Simulation summary

## iridium nickel silicide (IrNiSi<sub>2</sub>) (Pmc2<sub>1</sub>, No. 26), (010) surface, 17.9 Å slab
PET-OMat-S (machine-learned potential) results
surface energy per unit area: 2.55 J/m²

## tetragonal AgAs₂CuMg₂ (P-4m2), (001) slab, 19.9 Å thin film
vdW-DF2 results
remark: doubtful: it includes the strain energy of another functional's geometry
surface energy per unit area: 0.41 J/m²